At the r2SCAN+rVV10 level, ZnIn2SiP4 (space group I-42m) shows a heat of formation of -0.34 eV atom⁻¹.
According to r2SCAN+rVV10, In3SeS4 (space group Cm) has a heat of formation of -0.62 eV atom⁻¹.